coincidence interface of tetragonal MoSi2(110) with N-terminated TiN(111), matched at 4:9 surface cells, rotated by 0.1°, TiN strained by 0.9% and 0.6%; r²SCAN+rVV10 (remark: not checked against measurements; an idealized interface; a lower structure may exist); energy per unit area to cleave the MoSi₂ just behind its interfacial layer 4.78 J/m^2
BuNH2 adsorbed on amorphous Si3N4 with 4.3 NH2 and 4.3 NH per nm², coverage 0.86 per nm², intact; r²SCAN+rVV10 (remark: one small patch, and a learned potential made the glass; the surface is metastable, as it has a lower form; a bond of the surface opens); surface deformation energy 2.12 eV; molecular deformation energy on adsorption 0.09 eV; interaction energy between the distorted adsorbate and distorted surface -3.23 eV; change in nonlocal dispersion energy on adsorption -0.30 eV
N2O adsorbed on Si(100)-(2×1), with one OH and one H on each dimer, and every OH on the same side of the row, coverage 0.85 per nm², intact; rev-vdW-DF2//r²SCAN+rVV10 (remark: not checked against measurements; at best metastable, as a reacted form is lower in r2SCAN+rVV10); adsorption energy, defined as E(adsorbate/surface) − E(surface) − E(free adsorbate) -0.24 eV
amorphous MoO3 with 4.1 OH per nm² (a model of molybdenum's native oxide), MoF6 adsorbed, 1.46 nm² cell; r²SCAN+rVV10 (remark: not checked against measurements; one patch of a glass that a learned potential made); non-dissociative adsorption energy (negative if bound) -0.50 eV
reaction Ti(N(CH3)2)* → Ti(CH3NCH2)* + H* on Si-terminated TiSi(210) (axes b < c < a); harmonic transition-state theory on optB88-vdW//rev-vdW-DF2 (remark: the same calculation in rev-vdW-DF2 missed its lab check on barriers; the barrier may be too low, as DFT didn't follow the whole path); log10 of the forward rate constant in s⁻¹ at 200 °C 4.6; log10 of the forward rate constant in s⁻¹ at 300 °C 5.8; log10 of the forward rate constant in s⁻¹ at 400 °C 6.8; log10 kb (s⁻¹ per site, unit coverages) at 300 °C 8.1
vacant Ni site on the Al/Ni-terminated (110) facet of NiAl (structure type CsCl), ideal cut; r²SCAN + transition-state theory with r²SCAN vibrations (remark: this method missed its lab check on pure metals' adatoms); base-10 logarithm of the defect diffusion coefficient (cm²/s) across [001] at 300 °C -18.3; log10(δD_s / cm³ s⁻¹) at 100 °C across [001], stoichiometric crystal -44.9; log10(δD_s / cm³ s⁻¹) at 300 °C across [001], stoichiometric crystal -32.5; log10(δD_s / cm³ s⁻¹) at 400 °C across [001], stoichiometric crystal -29.1
amorphous In-Ga oxide (In:Ga = 1:1), Ga atom (neighbours O at 1.81, 1.85 and 1.91 Å; H at 1.60 Å; nearest metal Ga at 2.89 Å; 1.6 Å from the defect) at an O vacancy holding one H (charge +1; as H on metal; the missing O was bonded to 1 In and 2 Ga; nearest metals Ga at 1.8 Å, In at 2.0 Å, Ga at 2.7 Å, Ga at 3.0 Å and In at 3.2 Å); r2SCAN meta-GGA (remark: not checked against measurements; a learned potential made the glass; without the cell's charged background, about 0.2 eV higher per unit of positive charge; with the core hole its sign may differ); Ga 1s BE shift (initial state only) vs. mean Ga BE of the defect-free film -0.04 eV; ΔEB(Ga 1s, initial state) with respect to the same site in the defect-free cell 0.23 eV
amorphous HfO2 with 6.7 OH per nm², surface Hf atom (bonded to 6 O, and to Cl of the adsorbate; 3.1 Å below the adsorbate-free surface's top heavy atom) beside intact adsorbed SiCl4, coverage 0.84 per nm²; PBEsol ΔSCF on r²SCAN+rVV10 geometries (remark: its lab check passed, but had no case like this; one small patch, and a learned potential made the glass; its calibration, in a metal, may not carry over; at best metastable, as a reacted form is lower; less sure for a transition metal in a compound); binding energy Eb of the hafnium 4f7/2 level with respect to the vacuum level of the surface without adsorbates (calibrated to one measured line) 20.69 eV
GaN(101̄0) slab with 3.0 HF per nm² adsorbed on its originally bare surface, 0.99 nm² cell; r²SCAN+rVV10; valence band maximum of the slab's upper half relative to vacuum -7.08 eV; CBM of the slab's upper half vs. vacuum -4.15 eV
bare Cu(111) surface, reaction HfCp(NMe2)3 → Hf(C5H5)(NMe2)2* + NMe2* (HfCp(NMe2)3 = (cyclopentadienyl)tris(dimethylamido)hafnium) at a full inhibitor layer of butyl(dimethylamino)dimethylsilane (bound by SiMe2(nBu)(NMe2) → SiC8H20N* + ½ H2; 1.3 per nm²), 1.48 nm² cell, gas at 10 Pa; transition-state theory on rev-vdW-DF2//r²SCAN+rVV10 (remark: not checked against measurements; the inhibitors move aside, over an unknown barrier; with estimated vibrations); common logarithm of the forward reaction rate coefficient (per second, from the adsorbed state) at 250 °C -7.2
gas-phase reaction GeMe3(OEt) → GeMe3 + OEt; a collision-limit estimate on ωB97M(2)//PBE0-D3(BJ) (remark: not checked against measurements); maximum possible log10 k∞ at 200 °C, k∞ in s⁻¹ -24.3; maximum possible log10 k∞ at 300 °C, k∞ in s⁻¹ -16.6; maximum possible log10 k∞ at 400 °C, k∞ in s⁻¹ -11.2
a-InGaZnO (In:Ga:Zn = 10:1:1), O atom (bonded to 3 In and 1 Zn; 3.52 Å from the defect) at an O vacancy (charge +2; the missing O was bonded to 3 In and 1 Zn; nearest metals Zn at 2.1 Å, In at 2.2 Å, In at 2.3 Å, In at 2.3 Å and Ga at 3.4 Å); r2SCAN meta-GGA (remark: such values missed their lab check; a learned potential made the glass); ¹⁷O QCC (C_Q) 3.28 MHz; electric-field-gradient (EFG) asymmetry η 0.69
the gas-phase dissociation PF4 → PF3 + F; r²SCAN-D4//ωB97X-D3(BJ) (remark: not checked against measurements); bond dissociation energy (BDE) at 0 K 2.72 eV
amorphous Al2O3 on amorphous In3GaZn2O8, Al atom (bonded to 4 O at 1.74 to 1.82 Å; 4.8 Å from the defect's centre; 0.3 Å into the amorphous In3GaZn2O8 from the interface) at an O vacancy with added NH (charge +3; spin moment 1 μB; 1.0 Å into the amorphous In3GaZn2O8 from the interface) in a stack; PBEsol ΔSCF on HSE06 geometries (remark: atoms' shifts narrowly missed their lab check; one small model of the interface; includes a wider rearrangement of the stack; atoms move off their sites; the frozen core made Al's shifts 12% off in test molecules); Al 2p ΔBE, initial-state part (with defect minus without, same atom) 0.43 eV; Al 2p chemical shift due to final-state effects, relative to the same atom in the defect-free system 0.06 eV
gaseous Ag(PMe3), name: (trimethylphosphine)silver; binary-encounter-Bethe (BEB) theory on Hartree-Fock orbitals with an ωB97M-V threshold (remark: not checked against measurements; Hartree-Fock's electronic state may differ from DFT's); kiz (Maxwellian, Te = 2 eV) 4.1e-15 m³/s; kiz (Maxwellian, Te = 3 eV) 1.3e-14 m³/s; kiz (Maxwellian, Te = 5 eV) 4.4e-14 m³/s; kiz (Maxwellian, Te = 10 eV) 1.5e-13 m³/s
BSG oxide with a 4:15 B-to-Si atomic ratio (simulation cell Si₃₀B₈O₇₂), reaction B-O + HF → B-F + H-O of one molecule with one B-O bond, at one 1.37 Å bond picked for a low transition state, with the attacked B bonded to 3 O, and the leaving O to 1 B and 1 Si at an angle of 124° to the bond, at the transition state; r²SCAN+rVV10 (remark: the glass is a bond-switching model); partial-Hessian imaginary frequency (remaining host atoms fixed) 862 cm⁻¹; B(attacked)–O(leaving) distance 1.54 angstrom; distance between the attacked B and the F of the molecule 1.71 angstrom; F–H distance (F from the molecule, H the transferred atom) 1.15 angstrom; internuclear distance r from the migrating H to the leaving-group O 1.24 angstrom